Computed values

Formula & System & Method & Remark & Result \\
\hline
α-cristobalite SiO2(101) with 4.9 single silanols per nm² & reaction Al-O-H* + TiCl4 → Al-O-TiCl3* + HCl (next cycle's ligand exchange; following O-H* + AlMe3 → O-AlMe2* + CH4 and then O-AlMe2* + H2O → O-AlMe(OH)* + CH4 and then O-AlMe(OH)* + H2O → O-Al(OH)2* + CH4; the grafted Al is bonded to one O and one OH of the surface), 1.63 nm² cell & rev-vdW-DF2//r²SCAN+rVV10 & r2SCAN+rVV10 missed its lab check on barriers; the starting surface has a lower form & E$_{a}$ (from the adsorbed state) 0.63 eV; barrier height measured from the separated reactants -0.34 eV; transition-state energy relative to the adsorbed products 0.35 eV; effective barrier with desorption included (largest climb from any state to a later one along the reaction path) 0.63 eV \\
AlN(10-10), with one NH2 on each top Al and one H on each top N & band of the scissor of NH2 bonded to Al and Hf (one mode per cell) at the reacting site before the step N-H* + N-Hf(NH2)3* → (N)2Hf(NH2)2* + NH3 (earlier: HfCl4 binds at N-H and loses Cl as HCl, then NH3 replaces the grafted group's Cl with NH2, releasing HCl (three times)), 0.9 nm² cell & PBEsol & not checked against measurements; another conformer than in r2SCAN+rVV10 & IR intensity per cell with the field normal to the surface 0.3 km/mol \\
GaN & lithium–calcium complex (Li$_{\mathrm{i}}$–Ca$_{\mathrm{Ga}}$), net charge 0 e & r2SCAN & - & 3-atom average of the Ga net atomic charge (Bader) at 3.8 Å from the defect center 1.57 e; QTAIM charge of a single N atom 4.3 Å away from the defect centre -1.63 e \\
clean Si(111)-2×2 with adatoms & reaction GeH3CH3(g) → GeH2CH3* + H* (dissociative adsorption; GeH2CH3 goes to the Si rest atom and H to the Si adatom) at an adatom and the nearest rest atom (bare Si and bare Si), 1.54 nm² cell & RPBE//r²SCAN+rVV10 & r2SCAN+rVV10 missed its lab check on barriers & activation barrier from the adsorbed state 0.79 eV; E$_{TS}$ − E(separated reactants) 0.92 eV; reverse activation barrier E$_{a}$(rev) 2.33 eV; energetic span of the reaction path (largest rise from any state to a later one) 0.92 eV \\